Calculated properties

crystal, space group, theory, lowest optical-branch frequency at the BZ center (negative for an imaginary mode) [cm⁻¹]
CdZn3Te4, P-4m2, PET-MAD-S 1.6 (machine-learned potential), 39.33